Ag6GaBi in Pmm2, -2.25% biaxial strain in the (001) plane | DFT (PBE) (remark: doubtful) | energy relative to the unstrained structure: 5.750 meV atom⁻¹
InN2Sc in R-3m, no. 166, biaxially strained by +1.2% in the (0001) plane | WC | energy relative to the unstrained structure: 4.556 meV atom⁻¹ | average in-plane stress (tensile positive): 4.963 GPa
SnGeO4 in Pmn21, -0.8% biaxial strain in the (001) plane | rigid-ion Morse (force field) | energy relative to the unstrained structure: 1.696 meV atom⁻¹ | average in-plane stress (tensile positive): -3.235 GPa
Hf3O8Zr in Amm2, no. 38, +3.38% shear deformation between [010] and [100] | DFT (PBE) | energy relative to the unstrained structure: 6.720 meV atom⁻¹ | shearing stress (τ): 5.626 GPa
HfZrO4 (hafnium zirconate) in P-4m2, no. 115, biaxially strained by -1.5% in the (001) plane | PET-MAD-S 1.6 (machine-learned potential) | energy relative to the unstrained structure: 9.461 meV atom⁻¹ | average in-plane stress (tensile positive): -9.207 GPa
Al3La2O9Y in Cmmm, no. 65, biaxially strained by +2.4% in the (001) plane | DFT (PBE) | energy relative to the unstrained structure: 13.03 meV atom⁻¹ | average in-plane stress (tensile positive): 7.974 GPa
Na6LiAgS4 in C2/m, -2% biaxial strain in the (010) plane | DFT (PBEsol) | energy relative to the unstrained structure: 3.210 meV atom⁻¹ | average in-plane stress (tensile positive): -1.088 GPa
PtSSe, sheet, +1% biaxial strain in its plane | DFT (PBEsol) | energy relative to the unstrained structure: 2.012 meV atom⁻¹ | average in-plane stress σ2D (+ tensile, − compressive): 0.981 N/m
CsGaS2-mC16 in C2/c, no. 15, biaxially strained by -1.2% in the (001) plane | DFT (PBE) | energy relative to the unstrained structure: 1.020 meV atom⁻¹ | average in-plane stress (tensile positive): -0.280 GPa
Pb4SSe2Te in R3m, no. 160, biaxially strained by -1% in the (0001) plane | PET-OMat-S (machine-learned potential) | energy relative to the unstrained structure: 1.029 meV atom⁻¹ | average in-plane stress (tensile positive): -0.556 GPa
Sr2MgOsO6 in Fm-3m, +4.5% shear strain between [110] and [001] | PET-OMat-S (machine-learned potential) | energy relative to the unstrained structure: 5.601 meV atom⁻¹ | shearing stress (τ): 3.167 GPa
In6P3As2Sb in P-4m2, -2.4% uniaxial strain along [110] | GFN1-xTB (tight binding) | energy relative to the unstrained structure: 1.588 meV atom⁻¹ | uniaxial stress (+ tensile, − compressive): -0.725 GPa
RuB2 in Pmmn, +0.8% biaxial strain in the (001) plane | MACE-MPA-0 (machine-learned potential) | energy relative to the unstrained structure: 1.880 meV atom⁻¹ | average in-plane stress (tensile positive): 4.103 GPa
YAlO3 (yttrium monoaluminate) in R-3, no. 148, +1.5% biaxial (0001) strain at constant perpendicular cell length | DFT (PBEsol) | energy relative to the unstrained structure: 6.608 meV atom⁻¹ | average in-plane stress (tensile positive): 6.513 GPa
CdO6Sn2Zn in R3, no. 146, +1% biaxial (0001) strain at constant perpendicular cell length | DFT (PBE) | energy relative to the unstrained structure: 2.590 meV atom⁻¹ | average in-plane stress (tensile positive): 3.532 GPa
Al6As2N3P in Cm, no. 8, -1.5% uniaxial strain parallel to [001] | revPBE+D3(BJ) | energy relative to the unstrained structure: 1.108 meV atom⁻¹ | uniaxial stress (+ tensile, − compressive): -1.604 GPa
Ge3Si7 in Cm, no. 8, +3% shear deformation between [001] and [010] | Tersoff (force field) | energy relative to the unstrained structure: 2.814 meV atom⁻¹ | shearing stress (τ): 1.445 GPa
MoO6Re in P4/mmm, no. 123, biaxially strained by -2% in the (001) plane | PET-MAD-S 1.6 (machine-learned potential) | energy relative to the unstrained structure: 23.14 meV atom⁻¹ | average in-plane stress (tensile positive): -14.77 GPa
Al4AsP3 in P-43m, no. 215, +1.5% biaxial (111) strain at constant perpendicular cell length | DFT (PBEsol) | energy relative to the unstrained structure: 5.749 meV atom⁻¹ | average in-plane stress (tensile positive): 2.875 GPa
Sb2SnTe4, two-dimensional (2D) nanosheet, under an in-plane biaxial strain of +2.4% | PET-OMAD-S (machine-learned potential) | energy relative to the unstrained structure: 5.558 meV atom⁻¹ | average in-plane stress σ2D (+ tensile, − compressive): 1.617 N/m
GaInO3 in P6_3/mmc, no. 194, biaxially strained by -1.6% in the (0001) plane | PET-MAD-S 1.6 (machine-learned potential) | energy relative to the unstrained structure: 6.293 meV atom⁻¹ | average in-plane stress (tensile positive): -5.675 GPa
ZrO2 (zirconium(IV) oxide) in P4_2/nmc, no. 137, +2% uniaxial strain parallel to [100] | PET-OMAD-S (machine-learned potential) | energy relative to the unstrained structure: 3.220 meV atom⁻¹ | uniaxial stress (+ tensile, − compressive): 4.698 GPa
Ba3ZrTi2O9 in P4/mmm, +1.5% shear strain between [110] and [001] | DFT (r2SCAN) | energy relative to the unstrained structure: 1.066 meV atom⁻¹ | shearing stress (τ): 1.691 GPa
N3Ti2Zr in P-3m1, no. 164, biaxially strained by -1.5% in the (10-10) plane | PET-OMat-S (machine-learned potential) | energy relative to the unstrained structure: 7.157 meV atom⁻¹ | average in-plane stress (tensile positive): -7.444 GPa
CsLaS2 in R-3m, no. 166, biaxially strained by +3% in the (0001) plane | DFT (PBEsol) | energy relative to the unstrained structure: 13.45 meV atom⁻¹ | average in-plane stress (tensile positive): 2.229 GPa
Ge2O8SiSn in C2/m, no. 12, biaxially strained by -0.5% in the (001) plane | MACE-MPA-0 (machine-learned potential) | energy relative to the unstrained structure: 0.597 meV atom⁻¹ | average in-plane stress (tensile positive): -1.939 GPa
orthorhombic perovskite potassium metaniobate, +2% biaxial (100) strain at constant perpendicular cell length | DFT (PBEsol) | energy relative to the unstrained structure: 6.835 meV atom⁻¹ | average in-plane stress (tensile positive): 4.193 GPa
Al2CoNi in P4/mmm, no. 123, biaxially strained by -1.2% in the (110) plane | EAM (force field) | energy relative to the unstrained structure: -0.041 meV atom⁻¹ | average in-plane stress (tensile positive): 0.483 GPa
LiNa3S4Zn2 in Imm2, no. 44, +0.8% uniaxial strain parallel to [100] | MACE-MPA-0 (machine-learned potential) | energy relative to the unstrained structure: 0.300 meV atom⁻¹ | uniaxial stress (+ tensile, − compressive): 0.563 GPa
CoNiPt2Si4 in Pm, no. 6, biaxially strained by +0.5% in the (001) plane | MACE-MPA-0 (machine-learned potential) | energy relative to the unstrained structure: 0.539 meV atom⁻¹ | average in-plane stress (tensile positive): 1.267 GPa
Al2BGaP4 in Pm, no. 6, +2% biaxial (001) strain at constant perpendicular cell length | GFN1-xTB (tight binding) | energy relative to the unstrained structure: 8.552 meV atom⁻¹ | average in-plane stress (tensile positive): 3.417 GPa
CrN2Ti in P2/m, no. 10, +4.5% shear deformation between [001] and [010] | MACE-MPA-0 (machine-learned potential) | energy relative to the unstrained structure: 6.786 meV atom⁻¹ | shearing stress (τ): 5.528 GPa